formula	case	functional	remark	result
adsorbate layer of N(CH3)2 on Ni2Al3(10-11) with Al termination	cell cross-section 1.21 nm^2	r²SCAN+rVV10//rev-vdW-DF2	not checked against measurements	average formation energy per adsorbate at a coverage of 0.8 nm⁻², relative to gas-phase CH4, NH3 and H2 0.50 eV; average formation energy per adsorbate at a coverage of 1.7 nm⁻², relative to gas-phase CH4, NH3 and H2 0.42 eV; average formation energy per adsorbate at a coverage of 2.5 nm⁻², relative to gas-phase CH4, NH3 and H2 0.64 eV; average formation energy per adsorbate at a coverage of 3.3 nm⁻², relative to gas-phase CH4, NH3 and H2 0.77 eV; average formation energy per adsorbate at a coverage of 4.1 nm⁻², relative to gas-phase CH4, NH3 and H2 0.91 eV; average formation energy per adsorbate at a coverage of 5.0 nm⁻², relative to gas-phase CH4, NH3 and H2 1.10 eV
adsorbed layer of B atoms on Ir(100)	cell cross-section 1.19 nm^2	optB88-vdW//rev-vdW-DF2	the surface itself rearranges; may be far too high, as forms that rebuild the surface were set aside	E_f per adsorbate at 19.3 nm⁻² (average, referenced to BH3(g) and H2(g)) -1.52 eV